Computed values

According to MACE-MPA-0 (machine-learned potential), Al2PtPd5 (I4/mmm) (remark: doubtful: the cell and its end members may not have kept one structure) has a mixing energy relative to Pt3Al and Pd3Al in the Pm-3m structure of -7.946 meV per atom.
According to BEEF-vdW, the aluminum orthovanadate(001) surface (C2/m) (18.1 Å thick film) has a calculated Eg (direct) of 2.177 eV.
According to r²SCAN, P substituting for C (next to 1 Si, 2 Ti and 1 W) in WTi2SiC4 (Pm) (1 in 16) has a substitutional energy of 0.16 eV.
According to r²SCAN, P at the As position (PAs) in InAsS (P21/m) (1 of 8 replaced) has a substitutional energy of 0.22 eV.
According to rMS-RPBEl, Ir at the Ni position (IrNi) in NiBaO2 (Cmcm) (1 of 8 replaced) has a calculated widest DOS gap near the Fermi level EF of 0.204 eV and a calculated HOMO-LUMO energy gap ΔEHL of 0.204 eV.
At the r²SCAN level, the ordered GaAs0.8Sb0.2(100) surface (I-4m2) (6.1 Å thick film) shows a CBM depth below vacuum of 4.70 eV.
According to r2SCAN+rVV10, MoW6Ta5 (Immm) has an electronic DOS in a window of about ±0.4 eV centered on the Fermi energy of 0.584 states/eV per atom.
According to PET-OMat-S (machine-learned potential), a neutral Ga-on-Al antisite in ScTiCu4GaAl (P4/mmm) (32-atom cell, from the pure elements) has a defect formation energy of 0.24 eV.
At the r²SCAN level, BaSrUCoO6 (F-43m) shows a mean atomic volume of 14.1 Å3/atom.
At the HSE level, the potassium manganese trichloride(001) surface (P21/m) (8.0 Å thick film) (remark: not the ground state) shows a calculated bandgap energy of 4.95 eV.
At the r2SCAN+SOC level, the (100) surface of ScPt2Si2 (P4/nmm) (11.6 Å film) shows an electronic DOS in a window of about ±0.2 eV centered on the Fermi energy of 0.456 states/eV per atom.
At the r²SCAN level, NiBa2SbO6 (Fm-3m) shows a Poisson's ratio (Hill) of 0.248, a speed of sound (longitudinal, polycrystalline) of 6.244 km/s, a S-wave velocity of the polycrystalline material of 3.615 km/s and a Debye temperature (elastic) of 509.2 K.
At the r²SCAN level, the SnPdS(010) surface (Pca21) (12.2 Å thick film) (remark: doubtful: this method may have relaxed the cell to another structure than the given one) shows a calculated Eg (direct) of 0.473 eV.
According to r²SCAN, V3B4 (C2/m) has a calculated bandgap energy of 0.00 eV.
At the MS0 level, a neutral Ge vacancy (VGe) in Pd3Ge (I4/mcm) (32-atom simulation cell) shows an electronic DOS in a window of about ±0.4 eV centered on the Fermi energy of 0.599 states/eV per atom.
At the r2SCAN+rVV10 level, neutral antisite Ru on the Fe sublattice (RuFe) (site 1 of 3) in Fe3RuSr4O12 (P4/mmm) (40 atoms per supercell, pure elements as reference) shows a defect formation energy of 0.93 eV.